Formula; Symmetry; Theory; Basal-plane ρλ [10⁻¹⁶ Ω m²]; ρλ product along [001] [10⁻¹⁶ Ω m²]; ν (Hill average); Polycrystalline longitudinal sound velocity [km s⁻¹]; vt (polycrystal) [km s⁻¹]; ΘD (elastic) [K]
Pd2MgCaSi2; P-3m1, trigonal; PBEsol; 8.713; 31.88; 0.292; 5.242; 2.840; 361.5